First-principles data

r2SCAN+rVV10 run on K2AgPbBr5 in Cmc21 finished: mean Bader basin volume (K) = 21.8 Å³, mean Bader basin volume (Ag) = 23.5 Å³, mean Bader basin volume (Pb) = 25.2 Å³, mean Bader basin volume (Br) = 38.4 Å³
r2SCAN meta-GGA run on Ba4La3F17 in P1 finished: mean Bader basin volume (Ba) = 23.3 Å³, mean Bader basin volume (La) = 17.1 Å³, mean Bader basin volume (F) = 14.6 Å³
r2SCAN meta-GGA run on monoclinic Ca2PtZn in #11 finished: mean Bader basin volume (Ca) = 15.4 Å³, mean Bader basin volume (Pt) = 38.5 Å³, mean Bader basin volume (Zn) = 28.1 Å³
r2SCAN meta-GGA run on orthorhombic praseodymium borate in #62 finished: mean Bader basin volume (Pr) = 16.6 Å³, mean Bader basin volume (B) = 1.5 Å³, mean Bader basin volume (O) = 14.0 Å³
r2SCAN meta-GGA run on triclinic Cr3Ni2Rh6 in #2 finished: mean Bader basin volume (Cr) = 10.1 Å³, mean Bader basin volume (Ni) = 11.4 Å³, mean Bader basin volume (Rh) = 15.1 Å³
r2SCAN meta-GGA run on tetragonal Hf2PdCu3 in #99 finished: mean Bader basin volume (Hf) = 13.7 Å³, mean Bader basin volume (Pd) = 19.1 Å³, mean Bader basin volume (Cu) = 15.3 Å³
r2SCAN meta-GGA run on orthorhombic La2Co3Si5 in #72 finished: mean Bader basin volume (La) = 19.4 Å³, mean Bader basin volume (Co) = 14.3 Å³, mean Bader basin volume (Si) = 15.9 Å³
r2SCAN meta-GGA run on VAgGa in P21/m finished: mean Bader basin volume (V) = 12.4 Å³, mean Bader basin volume (Ag) = 17.4 Å³, mean Bader basin volume (Ga) = 16.7 Å³
r2SCAN+rVV10 run on BaAgSbSe3 in C2/c finished: mean Bader basin volume (Ag) = 22.6 Å³, mean Bader basin volume (Ba) = 27.4 Å³, mean Bader basin volume (Sb) = 26.6 Å³, mean Bader basin volume (Se) = 32.9 Å³
r2SCAN+rVV10 run on trigonal Ir(SH)Se in #156 finished: mean Bader basin volume (Ir) = 17.3 Å³, mean Bader basin volume (H) = 5.6 Å³, mean Bader basin volume (Se) = 24.8 Å³, mean Bader basin volume (S) = 18.0 Å³
r2SCAN+U run on trigonal KLaPuCl6 in #163 finished: mean Bader basin volume (K) = 22.7 Å³, mean Bader basin volume (La) = 21.3 Å³, mean Bader basin volume (Pu) = 24.1 Å³, mean Bader basin volume (Cl) = 38.1 Å³
r2SCAN meta-GGA run on hexagonal La6FeGa2 in #189 finished: mean Bader basin volume (La) = 28.1 Å³, mean Bader basin volume (Fe) = 28.7 Å³, mean Bader basin volume (Ga) = 34.2 Å³